3C-GaP, Se-on-P substitution (SeP), 1 in every 16 substituted; PBE; lattice constant a: 5.537 Å; mean distance from the doped site to its 4 nearest neighbours: 2.563 Å; change in volume per atom: 1.975 %
rhombohedral InBP2 (space group R3m, #160), (11-20)-oriented surface, 7.3 Å thick; PBE (remark: doubtful: it includes the strain energy of another functional's geometry); surface energy: 0.0 J/m2